Relaxed structures from a DFT study of the ligand transfer F* + Ga(CH3)3 → CH3* + GaF(CH3)2, which hands CH3 to a top Al atom (originally bonded to 4 F and 2 O) on amorphous AlOF

They can include metastable forms and reference structures, such as a clean host or a free molecule. Learned potentials proposed many of the starting structures, and made any amorphous part.

A slab (Al36C3F36GaH9O36), relaxed in r2SCAN+rVV10 with the first 50 atoms held:
121
Lattice="11.8 0 0 0 11.8 0 0 0 27.5" pbc="T T F"
F 10.697 7.894 6
F 9.956 0.698 6.312
F 0.081 10.541 6.388
F 7.578 2.884 6.626
F 10.168 3.12 6.922
Al 11.182 9.065 7.038
F 0.736 4.896 7.112
F 4.406 11.67 7.09
F 0.494 1.266 7.216
F 5.581 4.692 7.21
Al 8.903 1.732 7.39
Al 10.992 11.716 7.613
F 3.149 5.864 7.743
O 7.801 0.434 7.751
O 10.007 10.14 7.834
Al 11.315 3.894 7.93
F 7.989 8.231 7.868
F 2.638 10.022 7.952
Al 6.657 3.512 8.078
O 0.449 8.503 8.326
O 5.63 2.116 8.474
Al 1.987 4.706 8.517
Al 3.735 11.307 8.586
O 10.121 1.186 8.706
Al 4.669 5.369 8.722
Al 6.506 0.613 8.793
F 8.25 3.054 8.789
O 0.904 3.211 8.783
F 10.396 4.955 8.819
Al 1.187 1.349 8.881
O 0.516 11.398 8.9
O 2.969 1.115 9.017
O 3.532 3.892 8.958
O 5.281 7.063 9.12
Al 8.951 9.459 9.069
Al 6.886 7.761 9.151
Al 1.305 9.852 9.228
F 1.041 6.029 9.378
O 5.343 11.234 9.398
Al 4.187 2.355 9.492
O 6.14 4.533 9.494
Al 11.675 7.544 9.806
O 9.956 8.141 9.762
O 7.263 9.385 9.835
O 7.86 6.577 10.014
F 2.766 10.49 10.148
Al 9.255 0.782 10.188
F 3.42 5.972 10.242
F 9.342 10.8 10.253
O 7.462 0.971 10.381
F 0.758 1.459 10.58
O 0.724 8.904 10.715
Al 5.919 10.283 10.81
Al 6.992 5.261 10.899
Al 4.432 7.226 10.885
O 4.87 8.91 10.983
O 4.983 2.057 11.058
Al 9.278 7.048 11.053
O 10.995 6.371 11.153
Al 6.721 2.135 11.521
F 2.42 3.48 11.498
O 10.013 1.187 11.67
O 7.486 3.704 11.735
O 5.573 6.071 11.682
F 11.797 3.48 11.758
F 2.73 1.139 12.003
O 4.712 11.146 11.995
Al 1.185 2.131 12.117
Al 11.625 5.161 12.243
O 3.208 7.779 12.21
O 8.235 5.963 12.298
Al 3.73 9.596 12.265
O 9.192 8.203 12.424
Al 0.601 9.386 12.397
F 6.906 9.868 12.393
Al 4.499 1.057 12.551
O 2.106 10.223 12.845
O 1.408 5.419 12.948
O 10.96 10.269 12.971
Al 10.577 0.328 13.052
O 0.549 0.783 13.103
O 6.325 1.276 13.052
Al 2.827 4.162 13.11
F 10.255 4.697 13.211
F 0.683 7.88 13.242
F 4.099 2.914 13.327
Al 8.306 4.448 13.282
Al 9.26 9.739 13.307
Al 5.423 5.997 13.424
Al 2.359 6.87 13.471
O 8.844 11.465 13.551
F 1.65 2.969 13.718
O 3.759 5.547 13.681
Al 8.176 7.267 13.655
F 6.515 4.743 13.945
O 6.351 7.423 13.885
F 4.658 9.334 13.851
Al 1.886 11.663 13.865
Al 6.423 9.22 14.031
F 3.542 0.487 14.092
F 8.51 2.994 14.1
Al 7.4 0.47 14.174
H 10.026 1.716 14.548
O 8.169 8.931 14.485
F 8.64 5.927 14.679
F 6.414 10.87 14.715
F 2.476 7.479 15.013
H 10.716 0.083 15.202
C 10.581 1.164 15.319
F 1.402 11.249 15.387
H 11.556 1.624 15.458
F 7.596 1.129 15.709
H 9.112 3.907 16.712
Ga 9.362 1.371 16.925
H 8.891 10.687 17.279
C 9.069 3.199 17.54
C 9.128 11.52 17.947
H 8.094 3.289 18.022
H 9.826 3.488 18.273
H 10.049 11.261 18.474
H 8.33 11.604 18.685

A slab (Al36C3F36GaH9O36), relaxed in r2SCAN+rVV10 with the first 50 atoms held:
121
Lattice="11.8 0 0 0 11.8 0 0 0 27.5" pbc="T T F"
F 10.697 7.894 6
F 9.956 0.698 6.312
F 0.081 10.541 6.388
F 7.578 2.884 6.626
F 10.168 3.12 6.922
Al 11.182 9.065 7.038
F 0.736 4.896 7.112
F 4.406 11.67 7.09
F 0.494 1.266 7.216
F 5.581 4.692 7.21
Al 8.903 1.732 7.39
Al 10.992 11.716 7.613
F 3.149 5.864 7.743
O 7.801 0.434 7.751
O 10.007 10.14 7.834
Al 11.315 3.894 7.93
F 7.989 8.231 7.868
F 2.638 10.022 7.952
Al 6.657 3.512 8.078
O 0.449 8.503 8.326
O 5.63 2.116 8.474
Al 1.987 4.706 8.517
Al 3.735 11.307 8.586
O 10.121 1.186 8.706
Al 4.669 5.369 8.722
Al 6.506 0.613 8.793
F 8.25 3.054 8.789
O 0.904 3.211 8.783
F 10.396 4.955 8.819
Al 1.187 1.349 8.881
O 0.516 11.398 8.9
O 2.969 1.115 9.017
O 3.532 3.892 8.958
O 5.281 7.063 9.12
Al 8.951 9.459 9.069
Al 6.886 7.761 9.151
Al 1.305 9.852 9.228
F 1.041 6.029 9.378
O 5.343 11.234 9.398
Al 4.187 2.355 9.492
O 6.14 4.533 9.494
Al 11.675 7.544 9.806
O 9.956 8.141 9.762
O 7.263 9.385 9.835
O 7.86 6.577 10.014
F 2.766 10.49 10.148
Al 9.255 0.782 10.188
F 3.42 5.972 10.242
F 9.342 10.8 10.253
O 7.462 0.971 10.381
F 0.794 1.444 10.61
O 0.752 8.884 10.708
Al 5.93 10.29 10.818
Al 6.999 5.259 10.901
Al 4.44 7.225 10.898
O 4.891 8.909 11.01
O 4.967 2.036 11.071
Al 9.281 7.046 11.06
O 11.005 6.377 11.155
Al 6.715 2.134 11.521
F 2.43 3.437 11.523
O 10.039 1.215 11.625
O 7.492 3.698 11.721
O 5.584 6.07 11.692
F 0.001 3.492 11.752
O 4.725 11.152 12.005
F 2.672 1.09 12.134
Al 1.155 2.145 12.159
O 3.221 7.786 12.229
Al 11.643 5.176 12.25
O 8.26 5.948 12.297
Al 3.756 9.601 12.297
O 9.202 8.202 12.436
Al 0.654 9.352 12.389
F 6.961 9.904 12.395
Al 4.525 1.049 12.602
O 2.117 10.244 12.847
Al 10.605 0.24 12.891
O 1.436 5.411 12.942
O 10.985 10.237 12.88
O 6.375 1.279 13.059
Al 2.848 4.145 13.128
O 0.462 0.83 13.202
F 10.283 4.705 13.221
F 4.109 2.878 13.33
Al 8.337 4.414 13.275
F 0.704 7.865 13.258
Al 9.298 9.732 13.342
Al 5.456 5.993 13.441
Al 2.392 6.852 13.487
O 9 11.518 13.649
F 1.652 2.974 13.743
O 3.788 5.532 13.676
Al 8.194 7.257 13.664
F 6.559 4.729 13.927
O 6.376 7.437 13.88
F 4.7 9.363 13.873
Al 1.901 11.699 13.868
F 8.592 2.906 14.008
Al 6.465 9.25 14.044
F 3.585 0.457 14.145
Al 7.508 0.568 14.216
O 8.204 8.932 14.502
F 8.66 5.913 14.679
F 6.526 10.916 14.673
F 2.506 7.465 15.023
F 1.363 11.251 15.359
H 5.194 3.003 15.522
F 7.643 1.188 15.757
C 5.354 3.216 16.581
H 4.696 11.61 16.643
H 5.915 4.149 16.664
H 4.37 3.372 17.033
Ga 6.271 1.709 17.476
H 6.108 10.946 17.497
C 5.372 11.755 17.489
H 8.403 2.846 18.326
H 4.777 11.653 18.4
C 7.738 2.075 18.722
H 8.329 1.181 18.924
H 7.351 2.438 19.678

A slab (Al36CF35H3O36), relaxed in r2SCAN+rVV10 with the first 50 atoms held:
111
Lattice="11.8 0 0 0 11.8 0 0 0 27.5" pbc="T T F"
F 10.697 7.894 6
F 9.956 0.698 6.312
F 0.081 10.541 6.388
F 7.578 2.884 6.626
F 10.168 3.12 6.922
Al 11.182 9.065 7.038
F 0.736 4.896 7.112
F 4.406 11.67 7.09
F 0.494 1.266 7.216
F 5.581 4.692 7.21
Al 8.903 1.732 7.39
Al 10.992 11.716 7.613
F 3.149 5.864 7.743
O 7.801 0.434 7.751
O 10.007 10.14 7.834
Al 11.315 3.894 7.93
F 7.989 8.231 7.868
F 2.638 10.022 7.952
Al 6.657 3.512 8.078
O 0.449 8.503 8.326
O 5.63 2.116 8.474
Al 1.987 4.706 8.517
Al 3.735 11.307 8.586
O 10.121 1.186 8.706
Al 4.669 5.369 8.722
Al 6.506 0.613 8.793
F 8.25 3.054 8.789
O 0.904 3.211 8.783
F 10.396 4.955 8.819
Al 1.187 1.349 8.881
O 0.516 11.398 8.9
O 2.969 1.115 9.017
O 3.532 3.892 8.958
O 5.281 7.063 9.12
Al 8.951 9.459 9.069
Al 6.886 7.761 9.151
Al 1.305 9.852 9.228
F 1.041 6.029 9.378
O 5.343 11.234 9.398
Al 4.187 2.355 9.492
O 6.14 4.533 9.494
Al 11.675 7.544 9.806
O 9.956 8.141 9.762
O 7.263 9.385 9.835
O 7.86 6.577 10.014
F 2.766 10.49 10.148
Al 9.255 0.782 10.188
F 3.42 5.972 10.242
F 9.342 10.8 10.253
O 7.462 0.971 10.381
F 0.814 1.451 10.614
O 0.752 8.885 10.708
Al 5.928 10.291 10.816
Al 6.993 5.271 10.887
Al 4.44 7.227 10.899
O 4.886 8.912 11.001
O 4.954 2.038 11.075
Al 9.276 7.061 11.084
O 11.008 6.388 11.169
Al 6.698 2.117 11.51
F 2.454 3.446 11.53
O 10.058 1.243 11.604
F 0.026 3.514 11.741
O 7.481 3.686 11.668
O 5.594 6.076 11.693
O 4.714 11.157 11.998
F 2.672 1.098 12.157
Al 1.163 2.161 12.162
O 3.222 7.789 12.227
Al 11.657 5.191 12.259
O 8.285 5.932 12.338
Al 3.751 9.608 12.287
O 9.189 8.224 12.438
Al 0.645 9.362 12.388
F 6.955 9.936 12.368
Al 4.531 1.045 12.615
O 2.112 10.253 12.84
Al 10.601 0.267 12.881
O 10.983 10.262 12.863
O 1.453 5.422 12.955
O 6.369 1.287 13.055
Al 2.874 4.157 13.131
Al 8.354 4.328 13.147
O 0.46 0.854 13.205
F 10.282 4.673 13.209
F 0.714 7.879 13.265
Al 9.283 9.77 13.314
F 4.124 2.889 13.364
Al 5.506 6.013 13.444
Al 2.41 6.862 13.494
O 8.993 11.555 13.613
F 1.666 2.994 13.746
O 3.828 5.541 13.683
Al 8.267 7.275 13.767
F 8.617 2.849 13.922
F 6.639 4.752 13.95
O 6.406 7.457 13.893
F 4.699 9.357 13.854
Al 1.901 11.712 13.855
Al 6.474 9.275 14.02
F 3.592 0.455 14.153
Al 7.505 0.587 14.236
O 8.194 9.031 14.492
F 6.477 10.945 14.657
F 2.513 7.453 15.04
C 9.002 6.177 15.229
H 8.92 5.081 15.287
H 10.066 6.378 15.388
F 1.373 11.268 15.353
F 7.643 1.21 15.749
H 8.486 6.522 16.131

A slab (Al36C3F36GaH9O36), relaxed in r2SCAN+rVV10 with the first 50 atoms held:
121
Lattice="11.8 0 0 0 11.8 0 0 0 27.5" pbc="T T F"
F 10.697 7.894 6
F 9.956 0.698 6.312
F 0.081 10.541 6.388
F 7.578 2.884 6.626
F 10.168 3.12 6.922
Al 11.182 9.065 7.038
F 0.736 4.896 7.112
F 4.406 11.67 7.09
F 0.494 1.266 7.216
F 5.581 4.692 7.21
Al 8.903 1.732 7.39
Al 10.992 11.716 7.613
F 3.149 5.864 7.743
O 7.801 0.434 7.751
O 10.007 10.14 7.834
Al 11.315 3.894 7.93
F 7.989 8.231 7.868
F 2.638 10.022 7.952
Al 6.657 3.512 8.078
O 0.449 8.503 8.326
O 5.63 2.116 8.474
Al 1.987 4.706 8.517
Al 3.735 11.307 8.586
O 10.121 1.186 8.706
Al 4.669 5.369 8.722
Al 6.506 0.613 8.793
F 8.25 3.054 8.789
O 0.904 3.211 8.783
F 10.396 4.955 8.819
Al 1.187 1.349 8.881
O 0.516 11.398 8.9
O 2.969 1.115 9.017
O 3.532 3.892 8.958
O 5.281 7.063 9.12
Al 8.951 9.459 9.069
Al 6.886 7.761 9.151
Al 1.305 9.852 9.228
F 1.041 6.029 9.378
O 5.343 11.234 9.398
Al 4.187 2.355 9.492
O 6.14 4.533 9.494
Al 11.675 7.544 9.806
O 9.956 8.141 9.762
O 7.263 9.385 9.835
O 7.86 6.577 10.014
F 2.766 10.49 10.148
Al 9.255 0.782 10.188
F 3.42 5.972 10.242
F 9.342 10.8 10.253
O 7.462 0.971 10.381
F 0.799 1.445 10.614
O 0.74 8.889 10.706
Al 6.99 5.279 10.894
Al 4.461 7.235 10.918
Al 6.005 10.328 10.853
O 4.928 2.044 11.072
Al 9.251 7.075 11.079
O 5.006 8.902 11.114
O 10.971 6.383 11.194
Al 6.672 2.125 11.468
F 2.413 3.44 11.535
O 10.034 1.254 11.616
O 7.486 3.67 11.644
F 11.791 3.504 11.746
O 5.593 6.064 11.726
O 4.739 11.161 12.024
F 7.358 10.428 12.135
F 2.653 1.09 12.173
Al 1.132 2.148 12.164
O 3.224 7.8 12.216
Al 11.595 5.171 12.277
Al 3.785 9.607 12.324
O 8.248 5.911 12.366
O 9.026 8.259 12.366
Al 0.556 9.405 12.374
Al 4.522 1.051 12.615
O 2.082 10.246 12.842
O 10.831 10.27 12.751
Al 10.58 0.261 12.891
O 6.332 1.372 13.046
O 1.395 5.427 12.963
Al 2.82 4.161 13.13
Al 8.308 4.283 13.132
Al 8.932 9.911 13.076
O 0.444 0.835 13.212
F 10.201 4.564 13.212
F 0.688 7.911 13.244
F 4.077 2.896 13.37
Al 5.475 5.962 13.48
Al 2.365 6.884 13.464
O 3.779 5.533 13.677
Al 8.195 7.344 13.739
O 9.007 11.689 13.721
F 1.617 2.993 13.751
Al 1.904 11.712 13.844
F 4.693 9.382 13.911
F 8.466 2.746 13.954
F 6.622 4.676 13.955
O 6.336 7.356 14.081
F 3.601 0.457 14.155
Al 7.547 0.792 14.181
O 8.044 9.105 14.4
Al 6.293 9.102 14.653
F 6.49 11.09 14.69
F 2.481 7.459 15.019
C 9.092 6.345 15.19
H 10.18 6.469 15.197
H 8.924 5.263 15.318
F 1.432 11.323 15.38
F 7.416 1.225 15.825
H 8.73 6.778 16.129
F 5.929 9.275 16.312
H 4.671 1.181 16.645
H 8.829 10.424 16.665
H 3.989 11.352 16.816
Ga 6.501 11.29 16.904
C 4.753 0.236 17.182
C 8.23 10.726 17.525
H 8.735 11.541 18.042
H 4.58 0.421 18.242
H 8.132 9.872 18.194

A slab (Al36C3F36GaH9O36), relaxed in r2SCAN+rVV10 with the first 50 atoms held:
121
Lattice="11.8 0 0 0 11.8 0 0 0 27.5" pbc="T T F"
F 10.697 7.894 6
F 9.956 0.698 6.312
F 0.081 10.541 6.388
F 7.578 2.884 6.626
F 10.168 3.12 6.922
Al 11.182 9.065 7.038
F 0.736 4.896 7.112
F 4.406 11.67 7.09
F 0.494 1.266 7.216
F 5.581 4.692 7.21
Al 8.903 1.732 7.39
Al 10.992 11.716 7.613
F 3.149 5.864 7.743
O 7.801 0.434 7.751
O 10.007 10.14 7.834
Al 11.315 3.894 7.93
F 7.989 8.231 7.868
F 2.638 10.022 7.952
Al 6.657 3.512 8.078
O 0.449 8.503 8.326
O 5.63 2.116 8.474
Al 1.987 4.706 8.517
Al 3.735 11.307 8.586
O 10.121 1.186 8.706
Al 4.669 5.369 8.722
Al 6.506 0.613 8.793
F 8.25 3.054 8.789
O 0.904 3.211 8.783
F 10.396 4.955 8.819
Al 1.187 1.349 8.881
O 0.516 11.398 8.9
O 2.969 1.115 9.017
O 3.532 3.892 8.958
O 5.281 7.063 9.12
Al 8.951 9.459 9.069
Al 6.886 7.761 9.151
Al 1.305 9.852 9.228
F 1.041 6.029 9.378
O 5.343 11.234 9.398
Al 4.187 2.355 9.492
O 6.14 4.533 9.494
Al 11.675 7.544 9.806
O 9.956 8.141 9.762
O 7.263 9.385 9.835
O 7.86 6.577 10.014
F 2.766 10.49 10.148
Al 9.255 0.782 10.188
F 3.42 5.972 10.242
F 9.342 10.8 10.253
O 7.462 0.971 10.381
F 0.768 1.47 10.576
O 0.724 8.905 10.719
Al 5.912 10.279 10.805
Al 6.986 5.274 10.886
Al 4.429 7.228 10.893
O 4.848 8.917 10.97
O 4.977 2.06 11.055
Al 9.277 7.054 11.072
O 10.999 6.375 11.165
Al 6.705 2.122 11.501
F 2.447 3.507 11.502
O 10.027 1.24 11.64
F 0.03 3.5 11.742
O 7.485 3.687 11.675
O 5.587 6.081 11.691
F 2.747 1.163 11.975
O 4.707 11.154 11.997
Al 1.203 2.14 12.112
O 3.212 7.782 12.221
Al 11.639 5.167 12.251
O 8.268 5.939 12.345
Al 3.725 9.605 12.269
O 9.185 8.213 12.42
Al 0.595 9.398 12.401
F 6.879 9.865 12.362
Al 4.486 1.063 12.551
O 2.104 10.226 12.865
Al 10.563 0.384 13.042
O 1.419 5.428 12.972
O 10.968 10.299 12.973
O 0.565 0.793 13.077
O 6.315 1.308 13.056
Al 2.85 4.173 13.116
Al 8.334 4.341 13.148
F 10.251 4.642 13.194
F 4.117 2.919 13.336
F 0.694 7.893 13.254
Al 9.265 9.763 13.26
Al 5.474 6.009 13.438
O 8.808 11.47 13.411
Al 2.373 6.877 13.487
F 1.67 2.979 13.716
O 3.797 5.554 13.687
Al 8.259 7.278 13.756
F 4.667 9.33 13.846
O 6.389 7.433 13.914
Al 1.855 11.67 13.876
F 6.607 4.764 13.954
Al 6.438 9.234 14.006
F 3.513 0.498 14.09
Al 7.42 0.46 14.107
F 8.504 2.941 14.063
O 8.167 9.031 14.468
F 10.458 1.151 14.659
F 6.389 10.915 14.68
F 2.474 7.456 15.043
C 9.036 6.224 15.228
H 8.959 5.131 15.302
H 10.104 6.436 15.347
F 1.351 11.299 15.408
F 7.832 1.015 15.673
H 8.545 6.592 16.135
H 9.306 10.362 16.373
Ga 9.735 1.057 16.457
H 10.561 3.423 16.505
H 11.019 10.724 16.687
C 9.992 11.003 16.929
H 8.876 3.342 17.035
C 9.852 2.864 17.116
H 9.829 10.837 17.994
H 10.178 2.9 18.155

A slab (Al36CF35H3O36), relaxed in r2SCAN+rVV10 with the first 50 atoms held:
111
Lattice="11.8 0 0 0 11.8 0 0 0 27.5" pbc="T T F"
F 10.697 7.894 6
F 9.956 0.698 6.312
F 0.081 10.541 6.388
F 7.578 2.884 6.626
F 10.168 3.12 6.922
Al 11.182 9.065 7.038
F 0.736 4.896 7.112
F 4.406 11.67 7.09
F 0.494 1.266 7.216
F 5.581 4.692 7.21
Al 8.903 1.732 7.39
Al 10.992 11.716 7.613
F 3.149 5.864 7.743
O 7.801 0.434 7.751
O 10.007 10.14 7.834
Al 11.315 3.894 7.93
F 7.989 8.231 7.868
F 2.638 10.022 7.952
Al 6.657 3.512 8.078
O 0.449 8.503 8.326
O 5.63 2.116 8.474
Al 1.987 4.706 8.517
Al 3.735 11.307 8.586
O 10.121 1.186 8.706
Al 4.669 5.369 8.722
Al 6.506 0.613 8.793
F 8.25 3.054 8.789
O 0.904 3.211 8.783
F 10.396 4.955 8.819
Al 1.187 1.349 8.881
O 0.516 11.398 8.9
O 2.969 1.115 9.017
O 3.532 3.892 8.958
O 5.281 7.063 9.12
Al 8.951 9.459 9.069
Al 6.886 7.761 9.151
Al 1.305 9.852 9.228
F 1.041 6.029 9.378
O 5.343 11.234 9.398
Al 4.187 2.355 9.492
O 6.14 4.533 9.494
Al 11.675 7.544 9.806
O 9.956 8.141 9.762
O 7.263 9.385 9.835
O 7.86 6.577 10.014
F 2.766 10.49 10.148
Al 9.255 0.782 10.188
F 3.42 5.972 10.242
F 9.342 10.8 10.253
O 7.462 0.971 10.381
F 0.813 1.452 10.614
O 0.752 8.885 10.708
Al 5.928 10.291 10.816
Al 6.993 5.271 10.886
Al 4.44 7.227 10.899
O 4.885 8.913 11.001
O 4.955 2.039 11.074
Al 9.276 7.062 11.085
O 11.008 6.388 11.171
Al 6.698 2.117 11.509
F 2.456 3.451 11.531
O 10.058 1.244 11.603
F 0.028 3.515 11.744
O 7.482 3.686 11.665
O 5.596 6.077 11.694
O 4.713 11.158 11.999
F 2.676 1.102 12.15
Al 1.167 2.161 12.162
O 3.221 7.79 12.227
Al 11.657 5.191 12.261
O 8.287 5.932 12.339
Al 3.751 9.609 12.288
O 9.189 8.226 12.438
Al 0.645 9.363 12.388
F 6.953 9.938 12.366
Al 4.53 1.046 12.614
O 2.112 10.254 12.841
Al 10.602 0.269 12.881
O 10.984 10.264 12.864
O 1.453 5.423 12.959
O 6.368 1.289 13.054
Al 2.875 4.159 13.132
Al 8.356 4.325 13.141
O 0.462 0.855 13.206
F 10.279 4.668 13.209
F 0.714 7.88 13.266
Al 9.285 9.772 13.315
F 4.126 2.891 13.365
Al 5.509 6.013 13.445
Al 2.411 6.863 13.495
O 8.995 11.558 13.614
F 1.668 2.994 13.746
O 3.83 5.542 13.684
Al 8.271 7.279 13.77
F 8.613 2.846 13.92
F 6.644 4.754 13.95
O 6.409 7.457 13.896
F 4.7 9.356 13.852
Al 1.897 11.709 13.86
Al 6.475 9.277 14.019
F 3.586 0.457 14.153
Al 7.507 0.592 14.235
O 8.194 9.036 14.492
F 6.475 10.947 14.656
F 2.515 7.456 15.04
C 9.023 6.194 15.23
H 8.919 5.101 15.307
H 10.095 6.378 15.36
F 1.368 11.262 15.355
F 7.643 1.211 15.751
H 8.537 6.564 16.139
